crystal	space group	system	theory	remark	result
brannerite UTi$_{2}$O$_{6}$	-	-	r2SCAN	-	maximum spin magnetic moment on a single atom 1.655 μB
InGaAl3Sb5	Cm	-	PET-OMat-S+D3(BJ) (machine-learned potential)	-	Debye temperature Θ$_{D}$ from the average sound velocity 246.5 K
Fr3Cu2AgSb2	C2/m	-	r2SCAN	-	average volume per atom 37.7 Å³/atom
ZrRh3Ge2	P63/mmc	neutral Rh vacancy (11-fold site), 36-atom cell, from the pure elements	mBEEF	doubtful: it includes the strain energy of another functional's geometry	energy of formation 2.58 eV